{"formula": "K2MgPd2", "sg": "No. 129", "case": "wavelength: 633, thickness: 10", "xc": "DFT (PBEsol)", "mean absorption cross section per unit volume of a small sphere in water at wavelengths from 400 to 700 nm [μm² per μm³]": 55.2, "mean absorption cross section per unit volume of a small sphere in water at wavelengths from 700 to 1350 nm [μm² per μm³]": 15.9, "imaginary part of the interband dielectric function averaged over 800–2500 nm": 6.7}